Calculated properties

| formula | symmetry | case | theory | vacuum work function [eV] |
|---|---|---|---|---|
| (01-11) Rh2Zr2N surface | No. 164 | - | r2SCAN | 3.34 |
| (100) Cd4Ni surface | No. 229 | NM calculation | r2SCAN | 3.77 |